compound, system, theory, remark, result
H2PO4⁻-promoted hydrolytic scission of the Si–N bond of the Si3N4 model cluster Si(NH2)2(OH)-NHSiH3 in water, "3 added explicit waters, c(etchant) = 1 mol/L, along the associative path", ωB97M-V/C-PCM//B3LYP-D4, "this method missed its lab check; probably overstates the barrier, as another protonated group would leave first; ωB97M-V's Si-N barriers are far below those from measured etch rates", "effective activation Gibbs energy at 25 °C (maximum rise above the lowest preceding minimum, reactants included) 50.2 kJ mol⁻¹; log10(k_Eyring/s⁻¹) per bond at 25 °C with 1 mol/L etchant 4.0"
"yttrium-doped ZrO2, antipolar orthorhombic phase (Pbca), 6.25% of cation sites doped, 1.56% of oxygen sites vacant as compensation", "epitaxially strained to the (111) plane of the polar phase at +3% biaxial strain, in its own lowest-energy orientation, single Zr30Y2O63 SQS", r2SCAN+rVV10, not checked against measurements, E − E(monoclinic film) 35.0 meV per formula unit